DFT results

r2SCAN run on AlB2-type yttrium disilicide finished: crystallographic density Dx = 4.20 g/cc, E_compound − E_competing phases = 96 meV/atom, atomisation energy per atom = 5.03 eV atom⁻¹, DOS at the Fermi level = 0.61 per eV per atom [experimental value: density 4.265 g/cm³ (hexagonal, X-ray)]
r2SCAN run on (011)-oriented Fe4Zr3Si4 surface (Immm, no. 71) finished: specific surface energy = 2.03 J/m²
r2SCANh run on InMg2SbN4 (Pmn21, no. 31) finished: calculated smallest direct band-gap energy Eg,dir = 2.22 eV, crystallographic density Dx = 5.13 g/cc, E_compound − E_competing phases = 17 meV/atom
r2SCAN run on Ti2La2SiO9 (C2/m, no. 12) finished: total magnetic moment per atom = 0.00 μ_B/atom
r2SCAN+rVV10 run on SiAsTe3 (R-3, no. 148) finished: E_f = -0.05 eV atom⁻¹
r2SCAN run on FeMnB3 (Cmcm, no. 63) finished: volume = 7.9 Å3/atom
r2SCAN run on delafossite CuSmO2 (remark: 4f moments left out) finished: total magnetic moment per atom = 0.00 μ_B/atom
r2SCANh run on Ga8Cd15Ag8GeS32 (P1, no. 1) finished: total magnetic moment per atom = 0.00 μ_B/atom
r2SCAN run on AlAgGeSe4 (I-4, no. 82) finished: E_f = -0.56 eV atom⁻¹
r2SCAN+D3 run on SbAsSe3 (Pnma) finished: interlayer sliding barrier = 8.47 meV/Å^2, sliding energy barrier (higher value if there are two interlayer gaps) = 8.47 meV/Å^2
r2SCAN+D4 run on IrNb2S7 (C2/m, no. 12) finished: total magnetic moment per atom = 0.00 μ_B/atom
r2SCAN run on Tl2F5 (C2/c, no. 15) finished: total magnetic moment per atom = 0.00 μ_B/atom
r2SCAN run on (110)-oriented Zr4CN surface (Imma, no. 74) finished: electron work function = 3.49 eV
r2SCAN, averaged at 300 K, over all directions run on ilmenite-type sodium bismuthate finished: average hole effective mass = 11.94 m₀
r2SCAN run on InAg5Mg2 (Pbam, no. 55) finished: E_ads of H2O (r2SCAN) = -0.70 eV, E_ads of NH3 (r2SCAN) = -0.91 eV, ΔEad(H2O) − ΔEad(NH3) from DFT with r²SCAN = 0.208 eV
r2SCAN+rVV10 run on (010)-oriented strontium metatantalate surface (Pnma, no. 62) finished: specific surface energy = 1.26 J/m²